compound  space group  system  theory  theoretical bandgap [eV]
RhWNb6  I4/mmm, No. 139  (100) slab, d_slab = 9.1 Å  HSE12  0.00
PtPd5  C2/m  (010) surface, 8.2 Å film  DFT-HSE06  0.00